Computed values

Hg2Zn2OF6 (Fd-3m, cubic)
functional: DFT (r2SCAN)
first-order pressure coefficient of the electronic gap: 17.2 meV/GPa
calculated slope of E_g versus the natural logarithm of volume: -1.97 eV
calculated volume deformation potential of the minimum direct band gap: -1.97 eV
bulk modulus: 114 GPa

Cu2InAlS4 (I-4)
functional: DFT (r2SCAN)
first-order pressure coefficient of the electronic gap: 55.3 meV/GPa
calculated slope of E_g versus the natural logarithm of volume: -4.44 eV
calculated volume deformation potential of the minimum direct band gap: -4.44 eV
bulk modulus: 80.3 GPa